Computed values

initially bare Mo(110), after adsorbing 10.7 Br per nm², removal of one surface atom as MoBr4(g), 0.84 nm² cell | RPBE//r2SCAN+rVV10 (remark: not checked against measurements; an upper bound) | minimum removal energy over the sites sampled, any ligands coming from the surface -0.54 eV